Task: estimate the PBEsol result for B transport along the Σ9 (221)[1-10] symmetric tilt GB in bcc Mo (remark: the same calculation in r2SCAN missed its lab check).
Answer: total activation energy for diffusion along [1-10] 1.50 eV, total activation energy for diffusion along [11-4] 2.33 eV, activation energy in the easiest direction minus the bulk value 0.27 eV and lowest grain-boundary diffusion activation energy relative to bulk, including the segregation energy -2.64 eV

Q: What does PBEsol give for C diffusion along the coincidence-site-lattice interface between Ir(111) and Ta-terminated WC-structured TaN(0001) (matched at 16:13 surface cells, rotated by 13.9°, TaN strained by 2.7% and 2.7%) (remark: the same calculation in r2SCAN missed its lab check; an idealized interface)?
A: The total activation energy for diffusion along [-101] is 2.69 eV, the total activation energy for diffusion along [1-21] is 2.69 eV, the activation energy in the easiest direction minus the bulk value is 0.96 eV and the lowest grain-boundary diffusion activation energy relative to bulk, including the segregation energy is -1.14 eV.